First-principles data

Cr2CN (space group P63/mmc), (10-10) surface by r²SCAN → specific surface energy 1.77 J/m2
La12Cu5AlSi3Se9S19 (space group P1) by rev-vdW-DF2 → mean atomic volume 22.9 A^3/atom
TiVN2 (space group I4_1/amd) by r²SCAN → ΔH_f -1.62 eV per atom
Fe2ZrS7 (space group Pmn21) by PET-MAD, harmonic, on a structure that the potential relaxed and DFT didn't → wavenumber of the lowest-lying q = 0 optical phonon computed with an ML potential (negative for an unstable mode) 35 cm^-1, highest zone-centre mode wavenumber from an ML force field neglecting LO/TO splitting 529 cm^-1, lowest cell-doubling zone-boundary phonon frequency (MLIP, imaginary modes shown as negative) -10 cm^-1, phonon ω_max (MLIP) 532 cm^-1